First-principles data

formula & functional & remark & log10 of an upper bound on the high-pressure rate constant in s⁻¹ (200 °C) & log10 of an upper bound on the high-pressure rate constant in s⁻¹ (300 °C) & log10 of an upper bound on the high-pressure rate constant in s⁻¹ (400 °C) \\
\hline
gas-phase reaction InMe2(NH2) → InMe2 + NH2 & a collision-limit estimate on r²SCAN-D4//PBE0-D3(BJ) & not checked against measurements & -14.9 & -9.1 & -5.1 \\